DFT results

Calculations on rhombohedral PbTaCa2O6 (R3) with PBEsol yield a lattice constant a of 5.697 Å, a lattice constant c of 14.82 Å, a density of 6.747 g/cm³ and a mean distance to the nearest neighbour of 2.081 Å.